## tetragonal FSmTe (P4/nmm, No. 129)
SevenNet-l3i5 (machine-learned potential) results
volume per atom: 22.1 Å³/atom

## tetragonal CsH$_4$NiRb (I$\bar{4}$m2, No. 119)
DFT-PBEsol results
min. optical phonon freq. at Γ (imag. as negative): 43.27 1/cm

## HfWTi3C5 (R3m), at 4 GPa
DFT-PBEsol results
theoretical VBM–CBM gap: 0.00 eV

## monoclinic SSe$_2$Y$_2$ (C2/m, No. 12)
DFT-PBEsol results
directionally averaged hole effective mass (harmonic mean): 0.515 m_0